## amorphous HfO₂ on an amorphous InGaZn₄O₇ substrate, Hf atom (bonded to 5 O at 2.03 to 2.22 Å and 1 N at 2.34 Å; bonded to the added N; 0.4 Å into the amorphous HfO2 from the interface) at an O vacancy with added N (charge +1; 0.2 Å into the amorphous HfO2 from the interface) in a stack
HSE06 ΔSCF results
remark: atoms' shifts narrowly missed their lab check; one small model of the interface; the frozen core made Hf's shifts 21% too large in test molecules
ΔBE (Hf 4f, same atom, with defect minus without): 0.14 eV

## HfO₂ on SiO₂/Si(001), Hf atom (bonded to 6 O at 1.92 to 2.24 Å; 2.4 Å from the defect's centre; 2.3 Å into the amorphous HfO2 from the SiO2/HfO2 interface nearest the channel's upper face) at an O vacancy (charge +2; 1.1 Å into the amorphous HfO2 from the SiO2/HfO2 interface nearest the channel's upper face) in a stack
r²SCAN ΔSCF on HSE06 geometries results
remark: atoms' shifts narrowly missed their lab check; one small model of the interface; includes a wider rearrangement of the stack; a final state kept from drawing electrons into an empty level; the frozen core made Hf's shifts 21% too large in test molecules
Hf 4f binding energy shift relative to the average inside the defect-free amorphous HfO₂: 0.25 eV